crystal & case & theory & remark & result \\
\hline
otherwise H-covered Al0.5Ga0.5N(0001) & reaction NH2* + H* → NH3(g) (recombinative desorption) at two neighbouring top atoms (Ga-NH2 and Ga-H), H on three top atoms in four, 1.02 nm² cell & r²SCAN+rVV10 & one random arrangement of the alloy; the surface rearranged as it relaxed & change in the cell's outward dipole (at the transition state, from the surface before the step) -0.01 e Å; change in the cell's outward dipole (after the step, with any gaseous product gone, from the surface before the step) -0.29 e Å \\
α-Al$_{2}$O$_{3}$(0001) hydroxylated to 15.3 bridging OH/nm² & reaction O-H* + (O)2Zr(C5H5)(NMe2)* → (O)3Zr(C5H5)* + HNMe2 (later ligand exchange; following O-H* + ZrCp(NMe2)3 → O-Zr(C5H5)(NMe2)2* + HNMe2 and then O-H* + O-Zr(C5H5)(NMe2)2* → (O)2Zr(C5H5)(NMe2)* + HNMe2; the grafted Zr is bonded to three O of the surface), computational cell spanning 1.37 nm^2 & r²SCAN+rVV10 & the proton has already passed before the step; the saddle may be that of another motion; the starting fragment isn't quite the equation's & change in the cell's outward dipole (at the transition state, from the surface before the step) -0.07 e Å; Hirshfeld charge of the reacting Zr atom (at the transition state) 1.02 e; Hirshfeld charge of the reacting N atom (at the transition state) -0.14 e \\
Ge(111) surface with each topmost Ge atom bonded to one H atom & etch step (*Ge)SiBr3 + HCl(g) → *GeH + SiBr3Cl(g) (HCl breaking the last Si-Ge back bond), lateral cell size: 1.25 nm² & r²SCAN+rVV10 & - & change in the cell's outward dipole (at the transition state, from the surface before the step) -0.23 e Å; Hirshfeld charge of the reacting Ge atom (at the transition state) 0.07 e; Hirshfeld charge of the reacting Si atom (at the transition state) 0.25 e; Hirshfeld charge of the reacting Cl atom (at the transition state) -0.19 e; Hirshfeld charge of the reacting H atom (at the transition state) -0.03 e; change in the cell's outward dipole (after the step, with any gaseous product gone, from the surface before the step) 0.18 e Å \\
clean Si(111) 2×2 adatom structure & reaction SiF4(g) → SiF3* + F* (dissociative adsorption; SiF3 goes to the Si rest atom and F to the Si adatom) at an adatom and the nearest rest atom (bare Si and bare Si), computational cell spanning 1.54 nm^2 & r²SCAN+rVV10 & - & change in the cell's outward dipole (at the transition state, from the surface before the step) -0.56 e Å; Hirshfeld charge of the reacting F atom (at the transition state) -0.20 e; change in the cell's outward dipole (with the products adsorbed, from the surface before the step) -0.29 e Å \\
F-covered Si$_{0.5}$Ge$_{0.5}$(100) surface (2×1, 1 F on each dimer atom) & etch step (*Ge)(*Si)SiF2 + F2(g) → (*Ge)SiF3 + *SiF (F2 breaking the Si-Si back bond; once the site has reacted with 1 F2), at the Si initially bonded to F at 1.59 and 1.59 Å, Si at 2.34 Å and Ge at 2.38 Å, breaking its 2.34 Å bond, 1.22 nm² cell & r²SCAN+rVV10 & one random arrangement of the alloy & change in the cell's outward dipole (after the step, with any gaseous product gone, from the surface before the step) -0.03 e Å \\
4H-SiC(000-1), with one F on each top C atom & etch step (*Si)3CF + HF(g) → (*Si)2CHF + *SiF (HF breaking the C-Si back bond), 0.98 nm² cell & r²SCAN+rVV10 & on the hexagonally stacked one of this polytype's two terraces; other bonds change too & change in the cell's outward dipole (at the transition state, from the surface before the step) 0.04 e Å \\
clean InP(001)-2×4 with mixed dimers & reaction NH3(g) → NH2* + H* (dissociative adsorption; NH2 goes to the In atom and H to the P atom) at the two atoms of one dimer (bare In and bare P), 2.77 nm² cell & r²SCAN+rVV10 & - & change in the cell's outward dipole (at the transition state, from the surface before the step) 0.22 e Å; change in the cell's outward dipole (with the products adsorbed, from the surface before the step) -0.08 e Å \\
clean rutile-type GeO$_{2}$(110) & etch step (*O)GeCl4 → the surface without it + GeCl4(g) (GeCl4 leaving; once the site has reacted with 4 HCl), lateral cell size: 1.07 nm² & r²SCAN+rVV10 & sensitive to the slab's thickness & change in the cell's outward dipole (after the step, with any gaseous product gone, from the surface before the step) 0.73 e Å \\